DFT results

| compound | space group | system | functional | remark | result |
|---|---|---|---|---|---|
| La6SiPb2 | No. 38 | - | HSE06 | - | near-Fermi-level density of states (DOS, window half-width ≈ 0.2 eV) 0.650 states/eV per atom |
| Na4SrCS | No. 187 | - | PBEsol+D3(BJ)+SOC | - | near-Fermi-level density of states (DOS, window half-width ≈ 0.2 eV) 0.223 states/eV per atom |
| IrRh2Fe3Co2 | No. 69 | - | PBEsol | - | near-Fermi-level density of states (DOS, window half-width ≈ 0.2 eV) 1.347 states/eV per atom; max. atomic spin moment m_s 2.669 Bohr magnetons |
| V3Hf3GeSi2 | P-62m | - | GAM | - | near-Fermi-level density of states (DOS, window half-width ≈ 0.2 eV) 0.981 states/eV per atom |
| BaAg2Pd | No. 63 | (100) biaxial strain, ε = +0.8% | vdW-DF-cx | - | near-Fermi-level density of states (DOS, window half-width ≈ 0.2 eV) 0.361 states/eV per atom |
| TaWCSi | No. 160 | - | SOGGA11 | - | near-Fermi-level density of states (DOS, window half-width ≈ 0.2 eV) 0.731 states/eV per atom; mean Fermi speed 3.969 10⁵ m/s |
| VMnNi2 | I4/mmm | - | PBEsol+SOC | doubtful | near-Fermi-level density of states (DOS, window half-width ≈ 0.2 eV) 0.774 states/eV per atom; max. atomic spin moment m_s 2.382 Bohr magnetons; largest single-atom μ_orb (magnitude) 0.017 Bohr magnetons |
| Mn2CrSe4 | No. 111 | using the Cu2CrSe4 cell parameters | rev-vdW-DF2 | doubtful | near-Fermi-level density of states (DOS, window half-width ≈ 0.2 eV) 0.770 states/eV per atom; spin polarization near the Fermi level 11.89 %; max. atomic spin moment m_s 2.392 Bohr magnetons |
| fcc titanium | - | - | rSCAN | - | near-Fermi-level density of states (DOS, window half-width ≈ 0.2 eV) 1.579 states/eV per atom; mean Fermi speed 3.487 10⁵ m/s |
| AuCu4In | No. 65 | using the AuAg4In cell parameters | r2SCAN+rVV10 | - | near-Fermi-level density of states (DOS, window half-width ≈ 0.2 eV) 0.309 states/eV per atom |
| V2AlC MAX phase | P63/mmc | +2.25% biaxial strain in the (10-10) plane, other dimensions held | vdW-DF3-opt1 | - | near-Fermi-level density of states (DOS, window half-width ≈ 0.2 eV) 0.606 states/eV per atom |
| Zr2CdN | No. 63 | - | PBEsol | - | near-Fermi-level density of states (DOS, window half-width ≈ 0.2 eV) 0.535 states/eV per atom; G_Hill 76.10 GPa; Young's modulus (Voigt–Reuss–Hill average) 192.7 GPa; Poisson's ratio ν_H in the Hill approximation 0.266; longitudinal wave speed c_L in a polycrystal 5.546 km s⁻¹; transverse acoustic velocity v_T in polycrystalline form 3.132 km s⁻¹ |
| Au6In2Ge | No. 12 | - | SG4 | - | near-Fermi-level density of states (DOS, window half-width ≈ 0.2 eV) 0.327 states/eV per atom |
| FePt4Zn | P4/mmm | - | SOGGA11 | - | near-Fermi-level density of states (DOS, window half-width ≈ 0.2 eV) 0.617 states/eV per atom; spin polarization near the Fermi level -20.83 %; max. atomic spin moment m_s 2.989 Bohr magnetons |
| AuCuFe2O4 | P-6m2 | -1.2% biaxial strain in the (0001) plane | SCAN+rVV10 | - | near-Fermi-level density of states (DOS, window half-width ≈ 0.2 eV) 0.351 states/eV per atom; spin polarization near the Fermi level -57.70 %; max. atomic spin moment m_s 4.078 Bohr magnetons; strain-induced change in total energy 3.246 meV atom⁻¹; average in-plane stress (tensile positive) -3.123 GPa |
| V2FeIr3 | Cmmm | - | PBEsol | - | near-Fermi-level density of states (DOS, window half-width ≈ 0.2 eV) 0.779 states/eV per atom; spin polarization near the Fermi level -22.76 %; G_Hill 162.1 GPa; Young's modulus (Voigt–Reuss–Hill average) 408.6 GPa; max. atomic spin moment m_s 1.181 Bohr magnetons; Poisson's ratio ν_H in the Hill approximation 0.260 |